First-principles data

ωB97M-V/C-PCM//B3LYP-D4 predicts that the cleavage of the Si–N bond of the silicon nitride cluster model Si(NH2)2(OH)-N(SiH3)2 by HF in aqueous solution (3 additional explicit water molecules, 1 M etchant, associative mechanism) (remark: this method missed its lab check) has a Gibbs energy of the third intermediate relative to the separated reactants (adduct, 25 °C) of -57.8 kJ/mol, a Gibbs energy of the fourth intermediate relative to the separated reactants (adduct, 25 °C) of 14.9 kJ/mol, a Gibbs energy of the fifth transition state relative to the separated reactants (H transfer, 25 °C) of 16.9 kJ/mol, a Gibbs energy of the fifth intermediate relative to the separated reactants (adduct, 25 °C) of 5.7 kJ/mol, a Gibbs energy of the sixth transition state relative to the separated reactants (Si-N breaks, 25 °C) of 9.4 kJ/mol and a Gibbs energy of the product complex relative to the separated reactants (25 °C) of -59.0 kJ/mol.